Mg3Mn2TiO6 (space group C2) by r2SCAN+U => crystallographic density Dx 4.46 g/cm³, ΔE vs. competing phases 139 meV/atom
LuYTaVO8 (space group I-4) by DFT (r2SCAN) => crystallographic density Dx 7.26 g/cm³, E_coh 7.03 eV/atom
LuNiSn (space group Pnma) by DFT-PBE => crystallographic density Dx 9.93 g/cm³, ΔE vs. competing phases -57 meV/atom, E_coh 4.66 eV/atom, electronic density of states at the Fermi level N(EF) 0.50 per eV per atom
Ag7Br9 (space group Imm2) by HSEsol => cell volume per atom 26.1 Å^3/atom
TaSCl3 (space group C2/m) by r2SCAN+rVV10 => cell volume per atom 24.4 Å^3/atom
K5Cu4Sn4Sb6 (space group R-3m), no spin by DFT (r2SCAN) => cell volume per atom 30.6 Å^3/atom
Rb2LiLuF6 (space group Fm-3m) by DFT-PBE => cell volume per atom 16.1 Å^3/atom
FeF2 (space group Pbca), start: HSE06 by spin-polarised G0W0 from HSE06 (with PBE+U's spin-orbit coupling added) => G0W0(HSE06) quasiparticle gap including SOC 5.58 eV, conduction band edge spin splitting (HSE06+G0W0 with SOC) 0.00 eV, energy of the lowest unoccupied d state above the CBM (G0W0 on HSE06, with SOC) 1.56 eV
RbGaS2 (space group C2/c) by DFT-PBE => calculated smallest direct band-gap energy Eg,dir 2.94 eV
Ba2H4P2O6(HPO3) (space group P1), ISPIN = 1 by DFT (r2SCAN) => crystallographic density Dx 3.24 g/cm³, E_coh 4.77 eV/atom
Mg4VO5 (space group I4/mmm) by DFT (r2SCAN) => shear modulus 129 GPa, modulus of elasticity in tension 310 GPa
WIr (space group Cmcm) by DFT-PBE => net spin moment 0.00 μ_B/atom
Gd2Be2O5 (space group C2/c) by DFT-PBE => shear modulus 81.7 GPa, modulus of elasticity in tension 206 GPa
RbY2SbS5 (space group P21/c) by r2SCAN+rVV10 => cell volume per atom 26.4 Å^3/atom
FeGe2Te3 (space group Cm) by DFT (r2SCAN) => cell volume per atom 26.1 Å^3/atom
CsNiO2 (space group P-1) by r2SCAN+U => E_form -1.20 eV/atom
Ba4Co2O3(PO4)2 (space group R-3m) by r2SCAN+U => net spin moment 0.00 μ_B/atom
Mn6Ge11O28 (space group P-1) by r2SCAN+U+rVV10 => calculated smallest direct band-gap energy Eg,dir 2.08 eV
Li2GeF6 (space group P42/mnm) by hybrid DFT (HSE06) => net spin moment 0.00 μ_B/atom
ScFe3N (space group P4/mmm) by DFT (r2SCAN) (remark: the magnetic order is undecided) => max. atomic moment 2.90 μ_B, magnetic polarization J 1.53 T, modulus of the electron spin polarization P(EF) 66 %, min(E_non-FM) − EFM 3 meV per magnetic atom
NaVO2 (space group I41/a) by DFT (r2SCAN) => calculated smallest direct band-gap energy Eg,dir 0.83 eV
KSbSe2 (space group C2/c) by HSEsol => calculated E_gap 1.72 eV
SrPaCu10 (space group R3m) by DFT (r2SCAN) (remark: the magnetic order is undecided) => net spin moment 0.02 μ_B/atom
Ac2Au2In (space group P4/mbm) by DFT (r2SCAN) => E_form -0.87 eV/atom